Computed values

We ran GGA-PBEsol on spinel ZnGa2O4 (biaxially strained by +1.5% in the (001) plane) and found that its energy difference ΔE with respect to the unstrained lattice is 3.050 meV atom⁻¹ and its half-trace of the in-plane stress tensor (compression negative) is 3.256 GPa.
When V2NbCu3 (P4/mmm) is calculated with GGA-PBEsol, the electronic density of states near the Fermi level (within about 0.2 eV) is 1.022 states/eV per atom, the arithmetic mean of the Voigt and Reuss shear moduli is 65.20 GPa, the E_VRH is 175.0 GPa, the C11 is 271.0 GPa, the C12 is 122.4 GPa and the C13 is 156.5 GPa.
When Cs2In2Bi2S (I4/mmm) is calculated with GGA-PBEsol, the heat of formation is -0.36 eV/atom.
When NaBa4Ta3O12 (Im-3m) is calculated with MACE-MPA-0 (machine-learned potential), the heat of formation is -3.04 eV/atom.
When CsNa2Bi (Fm-3m) (with the lattice vectors of CsNa2Sb) is calculated with PBEsol+D3, the directional harmonic mean hole mass ⟨1/m_h*⟩⁻¹ is 0.108 m_0, the arithmetic mean of the Voigt and Reuss shear moduli is 13.36 GPa, the E_VRH is 33.22 GPa, the C11 is 44.05 GPa and the C12 is 10.32 GPa.
We ran GGA-PBEsol on Ba3NbFe2S9 (P-3m1) (remark: without LO-TO splitting) and found that its highest Γ-point phonon frequency is 410 1/cm.
We ran GGA-PBEsol on CoAu7Si2 (I4/mmm) (remark: doubtful) and found that its spin polarization around the Fermi energy is -53.15 %.
We ran SG4 on Ta4V5 (I4/mmm) (with the lattice vectors of Ta4Nb5) and found that its electronic density of states near the Fermi level (within about 0.2 eV) is 1.873 states/eV per atom.
When Ca2AlGaN2 (I-4m2) is calculated with PET-MAD-S 1.6 (machine-learned potential), the volume is 15.9 Å^3/atom.
We ran rVV10 on C4Cl3CoO4Ge (R3) (on the lattice of C4Cl3CoO4Si) and found that its C33 is 33.51 GPa, its C44 is 5.59 GPa and its Poisson's ratio (Voigt–Reuss–Hill average) is 0.330.
When Nb2Sn3S10 (C2/m) (+3% shear deformation between [010] and [100]) is calculated with HSE06+D3(BJ), the CBM effective mass is 1.15 m_0.
When Hf2Pt6C (Fm-3m) is calculated with PET-OMat-S (machine-learned potential), the heat of formation is -0.47 eV/atom.
When Zr4MoGa3 (I4/mcm) (at 4 GPa) is calculated with HSE12s, the electronic density of states near the Fermi level (within about 0.4 eV) is 0.748 states/eV per atom.
We ran r²SCAN on CdSc2SnO6 (R3) (under uniaxial strain of -0.5% in the [0001] direction) and found that its length of lattice vector a is 5.441 Å, its unit-cell edge length c is 14.49 Å, its theoretical density is 5.593 g cm⁻³, its ⟨d_NN⟩ is 2.074 Å, its shortest Sc nearest-neighbour distance is 2.057 Å and its maximum first-shell bond length around scandium is 2.212 Å.
When Ag2Zn3In3 (R32) is calculated with HSE (remark: doubtful), the electronic density of states near the Fermi level (within about 0.2 eV) is 0.136 states/eV per atom.
When Ru2PtNiN (P4/mmm) (at 10 GPa) is calculated with HSE, the bulk elastic modulus is 343 GPa.